First-principles data

1. monoclinic HfVAl (Cm): r2SCAN enthalpy of formation -0.3 eV/atom
2. LaF3 (Pmmn): r2SCAN volumetric mass density 6.41 g cm⁻³ [observed: LaF3 (P-3c1): density 5.936 g/cm³]
3. AgMoF4 (I41md): r2SCAN+U volumetric mass density 5.07 g cm⁻³, energy relative to the most stable decomposition products 65 meV per atom
4. monoclinic KNiO$_2$ (C2/m): r2SCAN+U+rVV10 enthalpy of formation -1.2 eV/atom